Ag2HfSiO5 (P21/c, no. 14) / DFT-r2SCAN / calculated least direct gap 1.31 eV
La2NiRuO6 (P21/c) / r²SCANh / calculated least direct gap 1.41 eV / density 7.25 g/cm³ / energy above competing phases -32 meV/atom
ZrBr4 (zirconium tetrabromide) (P2/c, no. 13) / DFT-HSE06 / calculated least direct gap 3.83 eV
Ca2GaPN4 (I-4, no. 82) / DFT-HSE06 / calculated least direct gap 5.31 eV / calculated band gap with spin-orbit coupling 5.03 eV
RbTlO2 (Fdd2, no. 43) / DFT-r2SCAN / calculated least direct gap 1.58 eV
LaCu7O12 (Im-3, no. 204) / DFT-HSE06 / calculated least direct gap 1.96 eV / density 6.69 g/cm³ / energy above competing phases 203 meV/atom
B6O (boron suboxide) (R-3m, no. 166) / DFT-HSE06 / calculated least direct gap 2.82 eV
Ca5CAs2 (P21/c, no. 14) / r²SCAN+rVV10 / calculated least direct gap 0.26 eV
K3Mn5Al2TiO16 (P1) / DFT-HSE06 / calculated least direct gap 2.83 eV
Ni2In2O5 (C2/c, no. 15) / r²SCAN+U / calculated least direct gap 1.76 eV
TeSe2 (P-3m1, no. 164), non-spin-polarized / r²SCAN+rVV10 / calculated least direct gap 0.15 eV
Li4SnTeSe3 (Aea2, no. 41) / HSEsol / calculated least direct gap 2.20 eV / density 3.85 g/cm³ / energy above competing phases 27 meV/atom
Ba2ZnZrS5 (P-1) / DFT-r2SCAN / calculated least direct gap 1.48 eV
C5H4 (I-42m, no. 121) / DFT-HSE06 / calculated least direct gap 5.25 eV
CaNiScO4 (P21/c, no. 14) / r²SCAN+U / calculated least direct gap 1.22 eV
Rb2PaCl6 (Fm-3m, no. 225) / HSEsol / calculated least direct gap 3.27 eV / calculated band gap with spin-orbit coupling 3.08 eV / density 3.56 g/cm³ / energy above competing phases 17 meV/atom